Calculated properties

TiCl₂ [P6₃/mmc] was studied in r²SCAN+D4, where its total magnetic moment per atom equals 0.00 μ_B/atom. Within r²SCAN, Ti₃NbC₄ [Cmmm] is found to have a formation energy per atom of -0.92 eV per atom.